BEEF-vdW on rev-vdW-DF2 geometries gives an ordered monolayer of the thiol C4H10S (R-SH → RS* + ½ H2, R = butyl) on unmodified copper (111) (4.55 molecules per nm², 1 per cell) (remark: not checked against measurements) a bare-substrate work function of 4.98 eV.